DFT results

- Si(100)-(2×1), with one H on each dimer atom, carrying the product of Ru(PhEt)(Et-chd) → Ru(PhEt)* + Et-chd, reaction RuH(PhEt)* + H2 → RuH(H2)* + PhEt, 1.18 nm² cell, gas at 10 Pa: transition-state theory on HSE06-D3(BJ)//r²SCAN+rVV10 (remark: not checked against measurements; a lower path may exist; the precursor's own reaction is doubtful; the products lie above the transition state) activation energy for reaction out of the adsorbed state from the Arrhenius equation at 250 °C 1.25 eV, base-10 logarithm of the unimolecular rate constant from the adsorbed state in s⁻¹ at 250 °C 0.1, log10 of the reaction probability per impingement at T = 250 °C -13.2
- β-Si3N4(0001) with 6.0 OH and 6.0 NH per nm², carrying the product of O-H* + Ru(PhEt)(Et-chd) → O-Ru(PhEt)(Et-chd·H)*, reaction Ru(PhEt)(Et-chd·H)* + H2 → RuH(PhEt)* + Et-chd·H2, 1.50 nm² cell, gas at 10 Pa: transition-state theory on optB88-vdW//r²SCAN+rVV10 (remark: not checked against measurements; a lower path may exist; the slab has a lower form) log10 of the site-normalized net reaction rate in s⁻¹ at 150 °C, with competing channels neglected -6.1, log10 of the site-normalized net reaction rate in s⁻¹ at 250 °C, with competing channels neglected -4.4, log10 of the site-normalized net reaction rate in s⁻¹ at 350 °C, with competing channels neglected -3.2, log10 of the site-normalized net reaction rate in s⁻¹ at 450 °C, with competing channels neglected -2.3
- clean ruthenium (0001) surface, H2O adsorbed on a full inhibitor layer of benzenethiol (bound by PhSH → C6H5S* + ½ H2; 1.9 per nm²), 1.57 nm² cell: transition-state theory on r²SCAN+rVV10 (remark: this method missed its lab check on layers' densities and losses) Arrhenius desorption activation energy of the intact molecule at 250 °C 0.28 eV, log₁₀ of the Arrhenius prefactor for desorption of the intact molecule, in s⁻¹, at 250 °C 14.4, log10 of the molecular desorption rate constant in s⁻¹ at 150 °C 11.0, log10 of the molecular desorption rate constant in s⁻¹ at 250 °C 11.7, log10 of the molecular desorption rate constant in s⁻¹ at 350 °C 12.1, log10 of the molecular desorption rate constant in s⁻¹ at 450 °C 12.4
- bare cubic TaN(100), distorted, bis(ethylcyclopentadienyl)ruthenium adsorbed, 1.54 nm² cell: transition-state theory on optB88-vdW//r²SCAN+rVV10 (remark: not checked against measurements; a structure isn't fully relaxed; its electronic state is in doubt; the ideal slab's distortion is peculiar to this cell) Arrhenius desorption activation energy of the intact molecule at 250 °C 1.01 eV, log10 of the molecular desorption rate constant in s⁻¹ at 150 °C 5.4, log10 of the molecular desorption rate constant in s⁻¹ at 250 °C 7.8, log10 of the molecular desorption rate constant in s⁻¹ at 350 °C 9.3, log10 of the molecular desorption rate constant in s⁻¹ at 450 °C 10.4
- bare TiN(100), reaction C4H7O* + H2O → butanal + OH* at a full inhibitor layer of butanal (bound by butanal → C4H7O* + ½ H2; 5.6 per nm²), 1.78 nm² cell, gas at 10 Pa: transition-state theory on optB88-vdW//r²SCAN+rVV10 (remark: r2SCAN+rVV10 missed its lab check on layers' densities and losses; other bonds change too) log10 of the reverse rate constant in s⁻¹ at 250 °C 7.5, Arrhenius desorption energy E_des of the gaseous product, T = 250 °C 1.13 eV, log10[k_des(product) (s⁻¹)] at 250 °C 9.2
- Si0.5Ge0.5(100), with OH on each dimer's Si and H on its Ge, on alternate sides of the row, reaction O-H* + HfCl4 → O-HfCl3* + HCl at a full inhibitor layer of (dimethylamino)trimethylsilane (bound by SiMe3(NMe2) + H* → SiC3H9* + C2H7N; 3.3 per nm²), less one molecule per cell,, 1.22 nm² cell: rev-vdW-DF2//r²SCAN+rVV10 (remark: not checked against measurements; one random arrangement of the alloy) ΔETS (vs. separated reactants) -0.15 eV, activation barrier from the adsorbed state 0.73 eV, TS energy on the inhibited surface relative to that on the uninhibited surface, each at its best site 0.24 eV, ΔEr for forming the adsorbed products from the non-interacting reactants -0.27 eV, energy of the separated products relative to the separated reactants -0.10 eV
- amorphous Al₂O₃ surface with an OH density of 7.2 nm⁻², inhibitor layer of trimethoxy(phenyl)silane (bound by SiPh(OMe)3 + H* → SiC8H11O2* + CH4O), 1.11 nm² cell: r²SCAN+rVV10 (remark: this method missed its lab check on layers' densities and losses; one patch of a glass that a learned potential made; sensitive to the site; the full layer is bonded otherwise than a lone molecule; the slab has a lower form) θ_sat, until sites run out or further molecules gain over 0.7 eV less than the first 1.8 molecules per nm²
- clean copper (111) surface, reaction [C4H9S]* + Cu(hfac)2 → hfac* + [C4H9S]Cu(hfac)* (Cu(hfac)2 = bis(hexafluoroacetylacetonato)copper) at a full inhibitor layer of butanethiol (bound by BuSH → C4H9S* + ½ H2; 6.1 per nm²), 1.48 nm² cell: optB88-vdW//r²SCAN+rVV10 (remark: not checked against measurements; a higher saddle may lie on the way; a surface atom is drawn up, over an unknown barrier; an inhibitor lifts off the surface, over an unknown barrier; includes a rearrangement of the surface; the top may be a constrained point on the way into the layer) ΔETS (vs. separated reactants) 0.66 eV
- amorphous SiO₂ surface with an OH density of 4.1 nm⁻², reaction O-H* + Ru(EtCp)2 → O-Ru(EtCp)* + EtCpH (Ru(EtCp)2 = bis(ethylcyclopentadienyl)ruthenium) at a full inhibitor layer of (dimethylamino)dimethyl(octyl)silane (bound by SiMe2(nOct)(NMe2) + H* → SiC10H23* + C2H7N; 2.8 per nm²), less one molecule per cell,, 1.45 nm² cell, gas at 10 Pa: transition-state theory on r²SCAN+rVV10 (remark: not checked against measurements; an unconfirmed saddle; one patch of a glass that a learned potential made; the reference layer relaxed to a lower form; the slab has a lower form; with estimated vibrations) activation energy for reaction out of the adsorbed state from the Arrhenius equation at 250 °C 2.09 eV, log10 of the pre-exponential factor for the reaction from the adsorbed state in s⁻¹ at 250 °C 11.1, base-10 logarithm of the unimolecular rate constant from the adsorbed state in s⁻¹ at 250 °C -9.1, log10 of the reverse rate constant in s⁻¹ at 250 °C 9.3, log10 of the reaction probability per impingement at T = 250 °C -20.4
- clean tungsten (110) surface, reaction [C2H3O2]* + WF6 → F* + [C2H3O2]WF5* at a full inhibitor layer of acetic acid (bound by AcOH → C2H3O2* + ½ H2; 7.4 per nm²), less one molecule per cell,, 1.48 nm² cell: r²SCAN+rVV10 (remark: not checked against measurements) ΔEr for forming the adsorbed products from the non-interacting reactants -0.14 eV
- amorphous HfO₂ surface with an OH density of 6.7 nm⁻², tetrakis(dimethylamido)hafnium adsorbed on a full inhibitor layer of (dimethylamino)dimethyl(3,3,3-trifluoropropyl)silane (bound by SiMe2(C2H4CF3)(NMe2) + H* → SiC5H10F3* + C2H7N; 1.7 per nm²), less one molecule per cell,, 1.19 nm² cell: transition-state theory on rev-vdW-DF2//r²SCAN+rVV10 (remark: not checked against measurements; one patch of a glass that a learned potential made; with estimated vibrations) Arrhenius desorption activation energy of the intact molecule at 250 °C 0.97 eV, log10 of the molecular desorption rate constant in s⁻¹ at 150 °C 7.6, log10 of the molecular desorption rate constant in s⁻¹ at 250 °C 9.8, log10 of the molecular desorption rate constant in s⁻¹ at 350 °C 11.3
- hydroxylated hexagonal La2O3(0001), with 10.0 OH per nm², reaction [C4H9S]* + Ru(tmm)(CO)3 → [C4H9S]Ru(tmm)(CO)2* + CO (Ru(tmm)(CO)3 = tricarbonyl(trimethylenemethane)ruthenium) at a full inhibitor layer of butanethiol (bound by BuSH + OH* → C4H9S* + H2O; 5.8 per nm²), less one molecule per cell,, 1.20 nm² cell, gas at 10 Pa: transition-state theory on r²SCAN+rVV10 (remark: not checked against measurements; a higher saddle may lie on the way; a spectator ligand has slipped on or left its metal; an unconfirmed saddle; other bonds change too; the slab has a lower form; the surface has many forms, and lower ones may exist; with estimated vibrations) log10 of the site-normalized net reaction rate in s⁻¹ at 150 °C, with competing channels neglected -33.7, log10 of the site-normalized net reaction rate in s⁻¹ at 250 °C, with competing channels neglected -27.5, log10 of the site-normalized net reaction rate in s⁻¹ at 350 °C, with competing channels neglected -23.3
- disordered RuO₂ layer on Ru(0001), with 3.8 OH per nm² (a model of ruthenium's native oxide), reaction Ru(EtCp)2 → C14H17Ru* + H* (by C-H scission, on the surface's metal atoms; Ru(EtCp)2 = bis(ethylcyclopentadienyl)ruthenium) at a full inhibitor layer of aniline (bound by aniline + OH* → C6H6N* + H2O; 3.8 per nm²), less one molecule per cell,, 1.57 nm² cell, gas at 10 Pa: transition-state theory on rev-vdW-DF2//r²SCAN+rVV10 (remark: not checked against measurements; its electronic state is in doubt; one patch of a glass that a learned potential made; other bonds change too; the inhibitors move aside, over an unknown barrier; with estimated vibrations) activation energy for reaction out of the adsorbed state from the Arrhenius equation at 250 °C 1.09 eV, base-10 logarithm of the unimolecular rate constant from the adsorbed state in s⁻¹ at 250 °C 3.0, log10 of the reverse rate constant in s⁻¹ at 250 °C 9.8, log10(forward TOF / s⁻¹) at 250 °C, without the back reaction -1.4
- rutile SnO₂(110) terminated by 4.7 terminal and 4.7 bridging OH groups per nm², reaction O-H* + MoF6 → O-MoF5* + HF, 1.29 nm² cell: r²SCAN+rVV10 (remark: this method missed its lab check on barriers; a lower path may exist; a proton moves first, over the path's highest saddle; includes a surface proton's move; other bonds change too; sensitive to the slab's thickness) activation barrier from the adsorbed state 0.37 eV
- a-Si₂N₂O with mixed termination (1.7 NH₂ + 3.4 OH + 3.4 NH per nm²), tetrakis(dimethylamido)hafnium adsorbed on a full inhibitor layer of (dimethylamino)trimethylsilane (bound by SiMe3(NMe2) + H* → SiC3H9* + C2H7N; 2.5 per nm²), less one molecule per cell,, 1.18 nm² cell: HSE06-D3(BJ)//r²SCAN+rVV10 (remark: not checked against measurements; one patch of a glass that a learned potential made; the slab has a lower form) energy of molecular adsorption, with negative values meaning bound -0.92 eV
- amorphous WO3 with 4.1 OH per nm² (a model of tungsten's native oxide), carrying the product of O-H* + Ru(dmpd)2 → O-Ru(dmpd)* + Hdmpd, reaction Ru(dmpd)* + H2 → RuH(dmpd)* + H* (with that H on an atom that held the fragment), 1.46 nm² cell, gas at 10 Pa: transition-state theory on HSE06-D3(BJ)//r²SCAN+rVV10 (remark: not checked against measurements; an unconfirmed saddle; its electronic state is in doubt; one patch of a glass that a learned potential made; the path was followed in a higher electronic state; the precursor's own reaction is doubtful; the product can fall back, so it assumes a further step that takes 1 s; with estimated vibrations) log10 of the site-normalized net reaction rate in s⁻¹ at 150 °C, with competing channels neglected -18.1, log10 of the site-normalized net reaction rate in s⁻¹ at 250 °C, with competing channels neglected -16.7, log10 of the site-normalized net reaction rate in s⁻¹ at 350 °C, with competing channels neglected -15.7, log10 of the site-normalized net reaction rate in s⁻¹ at 450 °C, with competing channels neglected -15.0